## lithium magnesium uranium sulfide Li3Mg2US6 (C2/m)
r²SCAN results
electron density of states mass: 9.2 m_e
effective density of conduction states at 300 K: 7e+20 per cm³
distance to the next conduction band of its spin: 0.00 eV
hole density of states mass: 29 m_e
effective density of valence states at 300 K: 3.9e+21 per cm³
distance to the next valence band of its spin: 0.54 eV

## gadolinium silver oxide Gd3AgO6 (P-1)
r²SCAN results
electron density of states mass: 2.0 m_e
effective density of conduction states at 300 K: 7.1e+19 per cm³
distance to the next conduction band of its spin: 0.22 eV
hole mass: 2.5 m_e
hole density of states mass: 4.6 m_e
effective density of valence states at 300 K: 2.5e+20 per cm³

## Ca2HfO4 (Pbam)
r²SCAN results
electron density of states mass: 0.76 m_e
effective density of conduction states at 300 K: 1.6e+19 per cm³
distance to the next conduction band: 0.32 eV
hole mass: 2.7 m_e
hole density of states mass: 3.4 m_e
effective density of valence states at 300 K: 1.6e+20 per cm³

## lanthanum tungsten oxide La2WO6 (Pbca)
r²SCAN results
electron density of states mass: 3.9 m_e
effective density of conduction states at 300 K: 1.9e+20 per cm³
distance to the next conduction band: 0.00 eV
hole mass: 5.0 m_e
hole density of states mass: 6.9 m_e
effective density of valence states at 300 K: 4.5e+20 per cm³

## BaCa(O2)2 (P-1)
r²SCAN results
electron density of states mass: 0.91 m_e
effective density of conduction states at 300 K: 2.2e+19 per cm³
distance to the next conduction band: 0.82 eV
hole mass: 1.6 m_e
hole density of states mass: 3.1 m_e
effective density of valence states at 300 K: 1.4e+20 per cm³

## YbBO3 (R-3c)
r²SCAN results
electron density of states mass: 34 m_e
effective density of conduction states at 300 K: 5.1e+21 per cm³
distance to the next conduction band of its spin: 0.00 eV
hole mass: 2.7 m_e
hole density of states mass: 4.5 m_e
effective density of valence states at 300 K: 2.4e+20 per cm³

## thallium lanthanum cerium selenide Tl4La3CeSe8 (R-3m)
r²SCAN+rVV10 results
electron density of states mass: 7.1 m_e
effective density of conduction states at 300 K: 4.7e+20 per cm³
distance to the next conduction band of its spin: 0.00 eV
distance to the conduction bottom of the other spin: 0.32 eV
hole density of states mass: 16 m_e
effective density of valence states at 300 K: 1.7e+21 per cm³

## Rb2TlFeO4 (I-4)
r²SCAN+U results
electron density of states mass: 0.65 m_e
effective density of conduction states at 300 K: 1.3e+19 per cm³
distance to the next conduction band of its spin: 0.94 eV
hole mass: 20 m_e
hole density of states mass: 15 m_e
effective density of valence states at 300 K: 1.4e+21 per cm³